EAM (force field) run on Ag3 Co12 Pd1 (P-6m2) finished: arithmetic mean of the Voigt and Reuss shear moduli = 52.84 GPa, Hill-averaged Young's modulus = 142.9 GPa, stiffness matrix element C11 = 233.4 GPa, stiffness matrix element C12 = 139.8 GPa, stiffness matrix element C13 = 110.7 GPa, stiffness matrix element C33 = 266.0 GPa
DFT (PBEsol) run on Ag1 O6 Pd1 Pt2 (Cmmm), +2.4% biaxial strain in the (001) plane finished: calculated bandgap = 0.00 eV